| Crystal | Space group | System | Theory | Remark | Result |
|---|---|---|---|---|---|
| clean Si0.5Ge0.5(100) p(2×2) with asymmetric dimers | - | etch step SOCl2(g) → Cl (on 1 Si) + SOCl (on 1 Ge) (SOCl2 breaking its S-Cl bond), 1.22 nm² surface cell | r2SCAN+rVV10 | one random arrangement of the alloy | zero-point energy term in the adsorption energy of the pre-reaction complex 0.02 eV; ZPE correction to the reaction energy (separated reactants → product) 0.02 eV |
| AlP:Si (F-43m, N_Si = 3.8×10²⁰ cm⁻³, 1.56% of Al sites) | - | periodic charge-neutral doping, pristine r2SCAN lattice constants, SOC not included | HSE06 on r2SCAN geometries | not checked against measurements | penetration of the Fermi level into the conduction band 0.232 eV |
| the first transition state in the aqueous cleavage of the Si-O bond of Si(OSiH3)3-OSiH3 (a cluster model of SiO2) by H2F3⁻ | - | 3 further explicit waters, etchant at 1 mol/L, associative path; at this point: Si-F forms | ωB97M-V/SMD//B3LYP-D4 | - | Wiberg bond index of the Si–O bond to the leaving group 0.70; intrinsic atomic orbital (IAO) charge on the Si center 1.90 e; charge of the departing O atom in the intrinsic atomic orbital basis -1.01 e; Wiberg index for the partially formed Si-F bond 0.22 |
| SiO2(101) surface (α-cristobalite) bearing 4.9 OH/nm² as single silanols | - | reaction O-GeCl3* + Sb(SiMe3)3 → O-GeCl2(Sb(SiMe3)2)* + SiMe3Cl (ligand swap with a co-reactant; following O-H* + GeCl4 → O-GeCl3* + HCl; the grafted Ge is bonded to one O of the surface), 1.63 nm² surface cell | rev-vdW-DF2//r2SCAN+rVV10 | not checked against measurements | overall reaction energy, from separated reactants to separated products -1.35 eV; reaction energy from separated reactants to separated products, best site found -1.64 eV; E(adsorbed products) − E(separated reactants), before desorption -1.95 eV; E_des (product) 0.60 eV |
| α-Al2O3 | R-3c, No. 167 | vanadium substituting for Al, charge q = 0, 2S = 2 | r2SCAN | - | on-site IFC of V (softest axis) 23.8 eV/Å²; V self-force constant in the principal direction of intermediate stiffness 27.7 eV/Å²; on-site IFC of V (stiffest axis) 27.7 eV/Å² |
| clean GaN(10-10) slab | - | C atom (in C8H13Pt; bonded to H, 2 C and Pt; one of 2 alike) of reacted Pt(MeCp)Me3 (split into C8H13Pt (on Ga and N) and CH3 (on Ga)), adsorption density 1.01 nm⁻² | PBEsol ΔSCF on r2SCAN+rVV10 geometries | not checked against measurements; other products may be lower | core-level C 1s binding-energy shift (relative to C bonded to H, 2 C and Pt in gaseous Pt(MeCp)Me3, a mean over 4 such atoms) -0.43 eV |
| the reaction CHCOH* → CCOH* + H* on Al/Ru-terminated RuAl(110) | - | - | harmonic transition-state theory on r2SCAN+rVV10//rev-vdW-DF2 | the same calculation in rev-vdW-DF2 missed its lab check on barriers; the slab's lower magnetic state isn't used | 200 °C forward rate constant, log10(k/s⁻¹) 4.8; 300 °C forward rate constant, log10(k/s⁻¹) 6.4; 400 °C forward rate constant, log10(k/s⁻¹) 7.6; log10 of the reverse rate constant in s⁻¹ at 300 °C, per site at unit coverages 6.2; log₁₀ of the surface reaction probability per collision from the gas phase at 300 °C 0.0 |
| NaCl-type ZnO with 4.17% Li and 4.17% B substitution on the cation sublattice | - | relaxed lattice parameters and positions (zero stress), one Zn44Li2B2O48 SQS, no configurational averaging | r2SCAN+rVV10 | not checked against measurements | lattice parameter a 4.253 Å |
| reaction AlH3(N(CH3)3)* → AlH3* + N(CH3)3* on Ru(0001) precovered with 3.1 Me-amd per nm² | - | 1.59 nm² cell, Me-amd: N,N'-dimethylacetamidinate | rev-vdW-DF2 | this method missed its lab check on clean surfaces' barriers; the barrier may be too high, as the path starts above the reactants' lowest state | energy barrier for the surface reaction from the adsorbed initial state 0.73 eV; E_TS relative to the gas-phase reactant -1.51 eV |
| non-crystalline Ga2O3 | - | Ga atom (bonded to 4 O; 3.55 Å from the defect) at interstitial H (charge -1; as H on metal; nearest metals Ga at 1.5 Å, Ga at 2.5 Å, Ga at 2.8 Å, Ga at 3.2 Å and Ga at 3.4 Å) | r2SCAN | such values missed their lab check; a learned potential made the glass; usually not the lowest form at this charge | C_Q(⁷¹Ga) -5.8 MHz; η (EFG) 0.55 |
| a rearranged form of hydroxylated tetragonal SrTiO3(001), SrO-ended, with OH that bridge two Sr and lattice OH, after replacing 0.8 OH per nm² by Cl | - | 1.21 nm² cell | r2SCAN+rVV10 | - | ⟨q_Bader⟩ before modification, surface Sr sites taking up 1 added Cl 1.63 e; Q_Bader (mean, after modification) of surface Sr bonded to 1 added Cl 1.62 e; initial mean bond distance to back-bonded O neighbors, intact bonds, for surface Sr that takes up 1 added Cl 2.613 Å; mean d(Sr–O) of intact back bonds, post-modification, surface Sr with 1 added Cl 2.597 Å |
| polar orthorhombic HfO2 | Pca2_1, No. 29 | point defect Ti_Hf, charge -1, spin 1/2, about C1 symmetry, nucleus: Ti with 7 O at 2.03 to 2.39 Å, part of the defect and with the most spin | HSE06 | the electron may be partly the host's own | spin-up minus spin-down electron count in the atom's Voronoi cell 0.911 electrons; net s-electron spin within the atom's projector augmented-wave sphere 0.005 electrons; p-orbital spin population in the atom's PAW sphere 0.007 electrons; atomic d spin population ρ_d (PAW sphere) 0.877 electrons |
| two-layer ZrSSe on ZrSe2 heterostructure in the AbC AcB stacking, with Se-Zr-S sequence from the bottom in the top layer | - | stacking sequence read from the bottom up, capital letters denote anions, lattice-matched by strain | rev-vdW-DF2 with spin-orbit coupling | not checked against measurements; rough, as the gap is nearly or fully closed | zone-center VBM energy with the top-side vacuum level set to zero -5.397 eV; share of the VBM partial charge density in layer 1 from the bottom 99 %; share of the VBM partial charge density in layer 2 from the bottom 1 %; M-valley conduction band edge E_c relative to the vacuum level on the upper side -5.298 eV; fraction of the CBM state localized on layer 1 from the bottom 0.00 %; fraction of the CBM state localized on layer 2 from the bottom 100 % |
| HfZrO4 | Pc | Al on Zr's site next to W on Hf's site, polar orthorhombic phase, Hf and Zr in alternate (001) planes, charge -1, spin 1, about C1 symmetry, nucleus: Zr with 7 O at 2.04 to 2.28 Å, 3.46 Å from the atom with the most spin | r2SCAN on HSE06 geometries | - | spin-up minus spin-down electron count in the atom's Voronoi cell 0.007 electrons |
| ZrSi2 | Cmcm | interstitial He, under 1 bar of He, if no compound forms | r2SCAN | not checked against measurements | common logarithm of the equilibrium He-to-host atom ratio in solid solution at 100 °C -49.9; common logarithm of the equilibrium He-to-host atom ratio in solid solution at 400 °C -30.8; common logarithm of the equilibrium He-to-host atom ratio in solid solution at 800 °C -21.9 |
| TiSi | Pnma | Ag migration by the vacancy mechanism, on Ti's site, paired with a vacancy of Ti, axes b < c < a, rich limits set by the pure elements or spontaneous vacancies, ignoring other compounds | r2SCAN | this method missed its lab check; diffusion in real samples may be far faster | Q with thermal equilibrium vacancies (Ti-rich limit) 6.29 eV; Q with thermal equilibrium vacancies (Si-rich limit) 4.68 eV |
| cubic BN | - | Si_B–Si_B pair, charge +1, spin 1/2, about C2v symmetry, nucleus: N with 4 B at 1.57 to 1.59 Å, 2.98 Å from the atom with the most spin, mean of 2 alike | r2SCAN on HSE06 geometries | - | C_Q(¹⁴N) 0.32 MHz; spin-up minus spin-down electron count in the atom's Voronoi cell 0.003 electrons |
| Si(OH)3-NHSiH3 cluster (model of Si3N4) at the intermediate of aqueous Si-N bond cleavage by H3PO4 | - | 2 further explicit waters, etchant at 1 mol/L, associative path; at this point: adduct | B3LYP-D4/C-PCM | - | Si–N distance to the leaving group 1.987 Å |
| Zr(N(CH3)2) adsorbed on Al-terminated D023-ZrAl3(110) | - | - | optB88-vdW//rev-vdW-DF2 | the same calculation in rev-vdW-DF2 missed its lab check | E_f (vs. Zr(s), CH4(g), NH3(g), H2(g)) 0.78 eV |
| AlH(CH3) adsorbed on (111)-oriented, Al/Sc-terminated Al3Sc after prior adsorption of 8.6 CH3 per nm² | - | surface cell area 1.16 nm² | r2SCAN+rVV10//rev-vdW-DF2 | the same calculation in rev-vdW-DF2 missed its lab check on clean surfaces; the layer rearranges into a higher form than its reference, and a lower one may exist | E_form (ref. Al(s), CH4(g)) 1.38 eV |
| CeO2 | Fm-3m, No. 225 | fluorite lattice, pulled along [100], free to deform laterally and in shear | r2SCAN | run without spin, though a magnetic state lies lower at the highest stress | strain perpendicular to both the pulling direction and [010] at 1% axial extension -0.2 %; strain perpendicular to both the pulling direction and [010] at 2.5% axial extension -0.6 %; strain perpendicular to both the pulling direction and [010] at 5% axial extension -1.1 % |
| β-Si3N4(0001) with 6.0 NH2 and 6.0 NH per nm² | - | reaction N-H* + InCp → N-In* + CpH (first ligand exchange), 1.50 nm² cell | rev-vdW-DF2//r2SCAN+rVV10 | r2SCAN+rVV10 missed its lab check on barriers | activation energy from the adsorbed state 1.12 eV; ΔE_TS (vs. separated reactants) 0.74 eV; backward activation energy from the adsorbed product complex 0.25 eV; effective barrier with desorption included (largest climb from any state to a later one along the reaction path) 1.27 eV |
| GaAs | - | B_Ga–Cu_Ga pair, charge -2, Cs symmetry, local vibrational mode: the highest of 3 | RPBE at r2SCAN's lattice | - | harmonic vibrational frequency (64-site supercell, single k-point) 541 1/cm |
| the reaction Al(N(CH3)2)(iPr-amd)* → Al(iPr-amd)* + N(CH3)2* on Al-terminated Ni2Al3(10-11) | - | iPr-amd: N,N'-diisopropylacetamidinate | r2SCAN+rVV10//rev-vdW-DF2 | the same calculation in rev-vdW-DF2 missed its lab check | energy barrier for the surface reaction from the adsorbed initial state 0.85 eV |
| CH3 adsorbed on Ir(111) precovered with 1.9 (Cp) per nm² | - | 1.61 nm² cell | rev-vdW-DF2 | the layer has a lower arrangement that the search missed | closest C(ads)–Ir(surf) contact 2.12 Å; d(C–H) in the adsorbate 1.10 Å |
| GaP | - | point defect Si_P, charge 0, spin 1/2, about Cs symmetry, nucleus: Ga with 3 P at 2.34 to 2.36 Å and 1 Si at 2.45 Å, 2.45 Å from the atom with the most spin | HSE06 | probably depends on the cell's size; sensitive to the k-mesh; the isotropic part lacks core polarization | A_iso(⁶⁹Ga) 23.9 MHz; ⁶⁹Ga anisotropic hyperfine parameter b (A∥ = a + 2b) 40.4 MHz |
| amorphous In-Ga-O with In:Ga = 1:5 | - | O atom (of a hydroxyl; neighbours Ga at 1.98 Å (which has 5 O), In at 2.11 Å (4 O); H at 0.984 Å; 0.98 Å from the defect) at interstitial H (charge -1; as a hydroxyl; nearest metals Ga at 2.4 Å, In at 2.6 Å, Ga at 2.6 Å, Ga at 2.9 Å and In at 3.2 Å) | r2SCAN ΔSCF | a learned potential made the glass; metals trap two of the electrons, and in HSE06 such forms are almost never as stable as charge +1; includes a lasting rearrangement of the glass; without the cell's charged background, about 0.2 eV higher per unit of positive charge | O 1s BE shift vs. mean O BE of the defect-free film 0.16 eV |
| amorphous Ga-Zn-O with Ga:Zn = 2:1 | - | O atom (bonded to 2 Ga and 1 Zn at 1.81 to 2.07 Å), pristine, quenched model 4 | HSE06 on r2SCAN geometries | such values missed their lab check; a learned potential made the glass | electric quadrupole coupling constant C_Q of the O-17 nucleus 5.52 MHz |
| F/MgO(100) (single adatom, bare surface) | - | - | PBEsol | not checked against measurements | adsorption energy relative to the free atom (negative = bound) -2.366 eV |
| Ge | - | point defect Hg_Ge, at the measured lattice, charge -1, spin 1/2, about Cs symmetry, nucleus: Ge with 3 Ge at 2.42 to 2.44 Å and 1 Hg at 2.59 Å, with the most spin | DD-PBE0 on HSE06 geometries | probably depends on the cell's size; sensitive to the k-mesh | spin-up minus spin-down electron count in the atom's Voronoi cell 0.159 electrons |
| cleavage of hydrogen from surface-bound CH3C(CH3)N, with CH3C(CH2)N and H both staying adsorbed, on NiAl(100) terminated by aluminum | - | - | rev-vdW-DF2 | not checked against measurements | ΔE of reaction with adsorbates at infinite separation -0.44 eV |
| the reaction CH3CH(CH2)NCHCH* → CH3C(CH2)NCHCH* + H* on Ni/Si-terminated NiSi(010) (axes b < a < c) | - | - | rev-vdW-DF2 | - | stretched C-H bond length in the TS geometry (bond breaking) 1.75 Å; imaginary frequency of the transition state (magnitude, rigid slab) 277 1/cm; net Bader charge of the adsorbate at the transition state -1.86 e; change in forward activation energy on including zero-point energy -0.16 eV |